When a neutral vacant indium site in Ni<sub>2</sub>In<sub>3</sub> [P-3m1, No. 164] (2d site at (1/3, 2/3, 0.65), In-rich limit) is calculated with r2SCAN, the formation energy before geometry optimization is 2.37 eV.

We ran r2SCAN+rVV10 on a neutral vacant holmium site in rock-salt HoTe [Fm-3m, No. 225] (Ho-rich) and found that its formation energy before geometry optimization is 0.12 eV.